Calculated properties

Q: What does r2SCAN+rVV10 give for the reaction O-H* + Hf(OiPr)4 → O-Hf(OiPr)3* + iPrOH (Hf(OiPr)4 = tetraisopropoxohafnium) at a full inhibitor layer of bis(dimethylamino)dimethylsilane (bound by SiMe2(NMe2)2 + H* → SiC4H12N* + C2H7N; 2.1 per nm²) on OH-terminated amorphous SiO2 (4.1 OH nm⁻²) (1.45 nm² cell) (remark: not checked against measurements; an unconfirmed saddle; one patch of a glass that a learned potential made; the slab has a lower form)?
A: The transition-state energy (relative to the separated reactants) is -0.23 eV, the activation barrier (from the adsorbed state) is 0.90 eV and the shift of the transition-state energy by the inhibitor (inhibited less uninhibited surface, each at its best site) is 1.09 eV.